Simulation summary

[r²SCAN] Zr5BN4 [C2/m, no. 12], (201) slab: surface energy γ = 1.91 J m⁻²
[r²SCAN] intermetallic Fe8Ni [I4/mmm, no. 139], (100) slab: surface energy γ = 2.58 J m⁻²
[r²SCAN] Ag2InBSe4 [I-4, no. 82], (110) slab: surface energy γ = 0.30 J m⁻²
[r²SCAN] Nd2Ta2O7Cl2 [C2/m, no. 12], (001) slab: surface energy γ = 0.95 J m⁻²
[r²SCAN] HfZr2O [Pnna], (113) surface: surface energy γ = 1.89 J m⁻²
[r²SCAN] HfZnGe2 (hafnium zinc germanide) [P4/nmm, no. 129], (001) slab: surface energy γ = 1.19 J m⁻²
[r²SCAN] NdZrIr [Pnma], (101) surface (remark: perhaps lowered by a distortion): surface energy γ = 1.20 J m⁻²
[r²SCAN] In17WMo3O36 [P1], (01-2) surface: surface energy γ = 0.80 J m⁻²
[r²SCAN] intermetallic Y3Ni2In3 [P-62m, no. 189], (11-20) slab, no spin: surface energy γ = 1.25 J m⁻²
[r²SCAN] KCaI3 [Cmcm], (001) surface: surface energy γ = 0.19 J m⁻²
[r²SCAN] intermetallic BaPd3Sn [Imma, no. 74], (121) slab: surface energy γ = 0.93 J m⁻²
[r²SCAN] Zr3GeC [Cmcm, no. 63], (010) slab: surface energy γ = 1.85 J m⁻²